Calculated properties

SrRh2Zn in R-3m, (10-10) surface, 7.6 Å film by vdW-DF2 -> work function Φ 3.46 eV
Cu2Ti (10-10) in P6/mmm, 7.3 Å film by mTASK -> work function Φ 4.41 eV
Ru2Mo (0001) in P63/mmc, 6.5 Å film by rMS-RPBEl -> work function Φ 4.40 eV
Co3B (tricobalt boride) in Pnma, (100) facet, 7.6 Å film by r²SCAN+rVV10 -> work function Φ 4.55 eV
Sc5NiAg4, (110) film, about 9 Å thick (on the ordered crystal's own axes), with Cd for the outermost Ag by DFT-PBEsol -> work function Φ 3.84 eV
Ti2VSn, (110) film, about 12 Å thick (on the ordered crystal's own axes), with Ge for the outermost Sn by DFT-PBEsol -> work function Φ 4.28 eV
Al3Sc2Ge2, thin film exposing the (100) face, about 10 Å thick (on the ordered crystal's own axes), with Mg for the outermost Al by hybrid DFT (HSE06) -> work function Φ 3.36 eV
InPd2Th2 (100) in P4/mbm, 11.7 Å film by r²SCAN+D3(BJ)-ATM+SOC -> work function Φ 3.16 eV
Al3Ag7 (001) in P-1, 14.0 Å film by DFT (r2SCAN) -> work function Φ 4.23 eV
Au4Si (001) in C2221, 7.8 Å film by r²SCAN+SOC (remark: doubtful) -> work function Φ 4.98 eV
PdCa3Ba, thin film exposing the (10-10) face, about 14 Å thick (on the ordered crystal's own axes) by HISS -> work function Φ 2.54 eV
In3Ni2 (11-20) in P-3m1, 8.7 Å film by HISS -> work function Φ 4.46 eV
SnAg2 (100) in I4/mmm, 9.1 Å film by DFT-PBEsol -> work function Φ 4.18 eV
YbH2O2Cl (010) in P21/m, 7.0 Å film by DFT-PBEsol -> work function Φ 6.80 eV
Pt6Cr2B, thin film exposing the (111) face, about 14 Å thick (on the ordered crystal's own axes) by hybrid DFT (HSE06) -> work function Φ 5.63 eV
Cu4Pt2Co (010) in Immm, 7.2 Å film by DFT-PBEsol -> work function Φ 4.94 eV
La6C2N (010) in C2/m, 3.6 Å film by hybrid DFT (HSE06) -> work function Φ 2.41 eV
half-Heusler NiMnSb in F-43m, (110) surface, 6.2 Å film by DFT (LDA) -> work function Φ 4.49 eV
LaRh2Si2N in I4/mmm, (100) surface, 8.0 Å film by HSE12s -> work function Φ 3.92 eV
Au2Nb (11-20) in P6/mmm, 9.2 Å film by DFT-PBEsol -> work function Φ 5.17 eV
TaWVC3 (11-20) in P3m1, 9.2 Å film by rev-vdW-DF2 -> work function Φ 4.59 eV
TiZrHf2Te8 in C2/m, free-standing 2D crystal, 1 layer by HSE03 (remark: doubtful) -> work function Φ 4.81 eV
CuNiCa2 (11-20) in R3m, 4.0 Å film by hybrid DFT (HSE06) -> work function Φ 3.22 eV
Al5Co4Ir (110) in P4/mmm, 6.1 Å film by DFT-PBEsol -> work function Φ 4.95 eV
Ir8Nb (100) in I4/mmm, 8.2 Å film by hybrid DFT (HSE06) -> work function Φ 4.62 eV
AlFe3Ge (10-11) in R-3m, 12.6 Å film by DFT (r2SCAN) (remark: doubtful) -> work function Φ 4.49 eV
rock-salt ScSe in Fm-3m, (110) surface, 9.5 Å film by r²SCAN+D3(BJ) -> work function Φ 3.03 eV
IrSrBN (100) in P4/nmm, 9.4 Å film by rMS-RPBEl -> work function Φ 3.53 eV
CuPd8Ge2 (001) in Immm, 17.2 Å film by DFT-PBEsol -> work function Φ 5.01 eV
AlPt2Y (11-20) in P63/mmc, 10.8 Å film by vdW-DF-cx -> work function Φ 3.73 eV
PtZrSi (10-10) in P-62m, 15.1 Å film by DFT-PBEsol -> work function Φ 4.57 eV
IrYGe (110) in Pnma, 3.6 Å film by hybrid DFT (HSE06) -> work function Φ 3.58 eV